First-principles data

* Ti₃Ni₂In₃ in P6̄2m: DFT (r2SCAN) net moment 0.24 μB/atom
* Rh₄PdPt₂ in R3̄m: DFT (r2SCAN) net moment 0.15 μB/atom
* kambaldaite (NaNi₄(CO₃)₃(OH)₃·3H₂O): r2SCAN+U+rVV10 net moment 0.00 μB/atom
* Ce₃TaO₆Br₃ in P6₃/m: r2SCAN+U net moment 0.15 μB/atom
* Ce₂IrPdGe₄ in Amm2: DFT (r2SCAN) net moment 0.00 μB/atom
* Zr₂V₃Ni in R3̄m: DFT (r2SCAN) net moment 0.00 μB/atom
* NpTi₄S₈ in R3̄m: DFT (r2SCAN) net moment 0.00 μB/atom
* HfMnGa in Amm2: DFT (r2SCAN) net moment 0.00 μB/atom
* K₃ReF₈ in P6₃mc: DFT (r2SCAN) net moment 0.00 μB/atom
* VFe₆Sn in P4/mmm: DFT (r2SCAN) net moment 1.64 μB/atom
* AgTi₃Te₆ in R3̄: r2SCAN+rVV10 net moment 0.00 μB/atom
* NiSc₇Br₁₂ in R3̄: r2SCAN+rVV10 net moment 0.05 μB/atom
* Eu₆NpO₁₂ in R3̄: DFT (r2SCAN) net moment 1.95 μB/atom
* Mn3Ti3Sb2O16 in P1: r2SCAN+U net moment 0.46 μB/atom
* Ce₂TiO₅ in Pnma: r2SCAN+U net moment 0.25 μB/atom
* Ti5B2P in I4/mcm: DFT (r2SCAN) net moment 0.00 μB/atom
* Gd2VZnAs2O2 in P-4m2: DFT (r2SCAN) net moment 0.37 μB/atom
* Mg₂Nb₂VO₈ in C2/c: r2SCAN+U net moment 0.00 μB/atom
* Tl₂CrPaS₄ in P2/m: DFT (r2SCAN) net moment 0.62 μB/atom
* RaGd₂F₈ in C2/m: DFT (r2SCAN) net moment 1.27 μB/atom
* AgCdCr₄Se₈ in F4̄3m: DFT (r2SCAN) net moment 0.80 μB/atom
* CuZn₂Cl₆ in C2/c: r2SCAN+U+rVV10 net moment 0.11 μB/atom
* WPt₆Ga in P4/mmm: DFT (r2SCAN) net moment 0.00 μB/atom
* MnPd₃Al₄ in P4/mmm: DFT (r2SCAN) net moment 0.00 μB/atom